Simulation summary

* Zn3SSeTe (Imm2): GGA-PBEsol volume 23.0 Å^3/atom
* BaSrAg2Te2F2 (P4mm): r²SCAN ΔH_f -2.17 eV per atom
* Hf2SnSe6 (P-3m1), ε_biax = +1.5% in the (0001) plane: optB88-vdW elastic strain energy 4.733 meV/atom, direction-averaged in-plane stress σ_ip (positive for tension) 1.901 GPa
* Ag2InBSe4 (I-4): LDA CBM effective mass 0.07 m_0